formula & space group & case & functional & remark & result \\
\hline
CsAuZnSe2 & Cmme & under +2.25% shear between [001] and [100] & r2SCAN+D4 & - & average electronic part of the relative permittivity 5.323; isotropically averaged refractive index n(λ → ∞) 2.307 \\
MgCdGe2Bi4 & I-4 & - & DFT (r2SCAN) & doubtful: it includes the strain energy of another functional's geometry & formation energy from the elements 0.09 eV atom⁻¹ \\
Ta2NbRu & P4/mmm & - & PET-OMAD-S (machine-learned potential) & - & lowest Γ-point phonon frequency excluding acoustic modes (imaginary reported as negative) 115.0 1/cm \\
FrLuTe2 & P63/mmc & - & PET-MAD-S 1.6 (machine-learned potential) & - & elastic tensor component C44 15.11 GPa; isotropic Poisson ratio (VRH) 0.246; polycrystalline longitudinal sound velocity 2.669 km/s; polycrystalline shear wave velocity 1.550 km/s; Debye temperature derived from elastic moduli 151.2 K \\
Cd5SSe3Te & R3m & - & DFT (r2SCAN) & without LO-TO splitting & highest phonon wavenumber at q = 0 (without LO–TO splitting) 275 1/cm \\
KRb3Tl2I6 & C2 & - & r2SCAN+SOC & doubtful: it includes the strain energy of another functional's geometry & alloy formation enthalpy from the Immm parent compounds K2TlI3 and Rb2TlI3 0.801 meV per atom \\
Ag2HPS4 & P1 & - & DFT (PBEsol) & - & lowest Γ-point phonon frequency excluding acoustic modes (imaginary reported as negative) 29.84 1/cm; average electronic part of the relative permittivity 7.125; isotropically averaged refractive index n(λ → ∞) 2.669 \\
InGa3Ge4O14 & R-3m & - & DFT (PBEsol) & - & calculated bandgap energy 1.03 eV \\
Cd2HgSe3 & Cc & - & rVV10 & doubtful: it includes the strain energy of another functional's geometry & formation energy from the elements -0.40 eV atom⁻¹ \\
LaAlTa2O8 & Imm2 & - & hybrid DFT (HSE06) & - & calculated bandgap energy 4.58 eV \\
SnPb5C4Ge2 & P1 & - & BEEF-vdW & - & V/N 23.5 Å³/atom \\
RbPtO6I & P312 & keeping the KPtO6I lattice & DFT (r2SCAN) & without LO-TO splitting & highest phonon wavenumber at q = 0 (without LO–TO splitting) 686 1/cm \\
Ca7MgSi4 & P-43m & - & DFT (PBEsol) & doubtful & direction-averaged hole mass mh (harmonic mean) 0.673 m_0 \\
Cs4KRb3Te4 & P-43m & - & DFT (r2SCAN) & - & V/N 55.7 Å³/atom \\
L12 TaIr3 & Pm-3m & at 2 GPa & DFT (PBEsol) & without LO-TO splitting & highest phonon wavenumber at q = 0 (without LO–TO splitting) 181 1/cm \\
AuAsO2 & P21/m & +1.6% biaxial strain in the (001) plane, other dimensions held & hybrid DFT (HSE06) & - & calculated minimum direct band gap 2.833 eV \\
B3P2Sb & P3m1 & (0001)-plane biaxial strain: -1% & TASK & - & calculated minimum direct band gap 2.030 eV \\
Pb5S3Se2 & Immm & - & hybrid DFT (HSE06) & doubtful & average electron effective mass 0.15 m_0 \\
Mg2ZnS2Se & Cmc21 & - & DFT (PBEsol) & - & static dielectric constant 7.7 \\
La4Pd3O8 & I4/mmm & - & DFT (PBEsol) & - & V/N 14.3 Å³/atom \\
PbZn3S4 & P-43m & - & PET-OMat-S (machine-learned potential) & - & lowest Γ-point phonon frequency excluding acoustic modes (imaginary reported as negative) 60.31 1/cm \\
MnAu3S4 & I-42m & - & hybrid DFT (HSE06) & - & calculated bandgap energy 0.00 eV \\
CdHgZn2S4 & Cm & +1.5% uniaxial strain along [010] & MACE-MPA-0+D3(BJ) (machine-learned potential) & - & strain energy Es 0.902 meV per atom; uniaxial stress (tension positive) 0.856 GPa \\
HfMoN2 & Pnnm & - & optB88-vdW & doubtful: it includes the strain energy of another functional's geometry & formation energy from the elements -1.34 eV atom⁻¹ \\